Ba$_{3}$B$_{6}$Sn$_{2}$O$_{16}$ [No. 2] was studied in DFT (PBE) (remark: doubtful: it includes the strain energy of another functional's geometry), where its formation energy equals -2.39 eV per atom.